* ZnK2S2 (space group #72): r²SCAN+rVV10 shifted to the HSE06 gap refractive index at long wavelengths 1.95, electronic permittivity 3.82, refractive index at 589 nm 2.02, birefringence at long wavelengths 0.068, birefringence at 589 nm 0.076, Abbe number 20
* PbCaSr (space group #62): r²SCAN shifted to the HSE06 gap with spin–orbit coupling refractive index at long wavelengths 3.93, electronic permittivity 15.5, refractive index at 589 nm 3.64, birefringence at long wavelengths 0.057, birefringence at 589 nm 0.345, onset of direct absorption at 1 per μm 0.74 eV
* Hf2Zn2BaO7 (space group #139): r²SCAN shifted to the HSE06 gap refractive index at long wavelengths 2.01, electronic permittivity 4.05, refractive index at 589 nm 2.05, birefringence at long wavelengths 0.020, birefringence at 589 nm 0.022, Abbe number 40
* CaH2P2O7 (space group C2/c): r²SCAN shifted to the HSE06 gap refractive index at long wavelengths 1.55, electronic permittivity 2.40, refractive index at 589 nm 1.56, birefringence at long wavelengths 0.068, birefringence at 589 nm 0.070, Abbe number 83; vs experiment: CaH2P2O7 (phase not stated): refractive index = 1.578 (at 589 nm, in the basal plane)
* LaFrS2 (space group #166): r²SCAN+rVV10 shifted to the HSE06 gap refractive index at long wavelengths 2.16, electronic permittivity 4.67, refractive index at 589 nm 2.26, birefringence at long wavelengths 0.064, birefringence at 589 nm 0.076, Abbe number 15
* Li4PdIrO6 (space group C2): r²SCAN shifted to the HSE06 gap refractive index at long wavelengths 2.60, electronic permittivity 6.78, refractive index at 589 nm 2.40, birefringence at long wavelengths 0.505, birefringence at 589 nm 0.786, onset of direct absorption at 1 per μm 1.52 eV
* GaIn3Na2Br6 (space group #12): r²SCAN+rVV10 shifted to the HSE06 gap refractive index at long wavelengths 2.22, electronic permittivity 4.95, refractive index at 589 nm 2.44, birefringence at long wavelengths 0.046, birefringence at 589 nm 0.070, onset of direct absorption at 1 per μm 2.28 eV
* La2NSeF (space group #12): r²SCAN shifted to the HSE06 gap refractive index at long wavelengths 2.34, electronic permittivity 5.49, refractive index at 589 nm 2.47, birefringence at long wavelengths 0.105, birefringence at 589 nm 0.132, Abbe number 13
* SrLi2GeSe4 (space group #121): r²SCAN shifted to the HSE06 gap refractive index at long wavelengths 2.32, electronic permittivity 5.38, refractive index at 589 nm 2.45, birefringence at long wavelengths 0.041, birefringence at 589 nm 0.053, onset of direct absorption at 1 per μm 3.34 eV
* WV2SnO8 (space group #65): r²SCAN+U shifted to the HSE06 gap refractive index at long wavelengths 2.44, electronic permittivity 5.97, refractive index at 589 nm 2.75, birefringence at long wavelengths 0.244, birefringence at 589 nm 0.648, onset of direct absorption at 1 per μm 1.75 eV
* C6H7CdI2NO (space group #2): r²SCAN+rVV10 shifted to the HSE06 gap refractive index at long wavelengths 1.86, electronic permittivity 3.47, refractive index at 589 nm 1.93, birefringence at long wavelengths 0.276, birefringence at 589 nm 0.324, Abbe number 19
* C16H17CuNO4S (space group #2): r²SCAN+rVV10 shifted to the HSE06 gap refractive index at long wavelengths 1.72, electronic permittivity 2.95, refractive index at 589 nm 1.75, birefringence at long wavelengths 0.169, birefringence at 589 nm 0.182, Abbe number 28